DFT results

orthorhombic Ti13Ba2O22 in Cmce, S dopant on an O site (site 5 of 7), 1 in every 44 substituted by DFT (PBEsol) → ΔE_sub 4.28 eV